Computed values

compound; case; method; remark; ¹⁷O C_Q [MHz]
amorphous Ga-Zn mixed oxide with a molar Ga-to-Zn ratio of 1:5; "O atom (bonded to 4 Zn; 2.82 Å from the defect) at interstitial H (charge -1; as H on metal; nearest metals Zn at 1.6 Å, Zn at 1.8 Å, Zn at 3.0 Å, Zn at 3.0 Å and Zn at 3.2 Å)"; HSE06 on r2SCAN geometries; "such values missed their lab check; a learned potential made the glass; usually not the lowest form at this charge"; -3.15
amorphous In-Zn oxide (In:Zn = 1:1); "O atom (bonded to 3 In and 1 Zn; 2.87 Å from the defect) at an O vacancy with one H 4.1 Å away (charge -1; as H on metal; the missing O was bonded to 2 In and 2 Zn; the metals nearest to the vacant site are Zn at 1.6 Å, In at 1.8 Å, In at 2.5 Å, In at 3.1 Å and Zn at 3.3 Å)"; HSE06 on r2SCAN geometries; "such values missed their lab check; a learned potential made the glass; metals trap two of the electrons, and in HSE06 such forms are almost never as stable as charge +1"; -2.00
amorphous In-Ga mixed oxide with a molar In-to-Ga ratio of 1:2; "O atom (bonded to 3 In and 1 Ga; 3.20 Å from the defect) at interstitial H (charge +1; as a hydroxyl; nearest metals In at 2.5 Å, In at 2.5 Å, In at 2.7 Å, Ga at 2.7 Å and Ga at 2.7 Å)"; LAK on r2SCAN geometries; "such values missed their lab check; a learned potential made the glass"; -1.71
a-InGaZnO (In:Ga:Zn = 1:3:2); "O atom (bonded to 1 In, 1 Ga and 2 Zn; 3.84 Å from the defect) at interstitial H (charge -1; as H on metal; nearest metals Zn at 1.8 Å, In at 2.0 Å, Zn at 2.6 Å, Ga at 2.8 Å and Ga at 2.9 Å)"; HSE06 on r2SCAN geometries; "such values missed their lab check; a learned potential made the glass; usually not the lowest form at this charge"; 3.68